crystal  case  functional  remark  Bader charge of Ru (ground state) [e]  Bader charge of Ru (with the core hole, counting its charge) [e]
clean Ru(0001)  surface Ru atom (bonded to H and 9 Ru; level with the adsorbate-free surface's top heavy atom; one of 3 alike) beside reacted HBr (split into Br (on Ru) and H (on Ru)), adsorbed at a surface density of 0.99 × 10¹⁴ per cm²  r2SCAN on r2SCAN+rVV10 geometries  other products may be lower  0.03  -0.26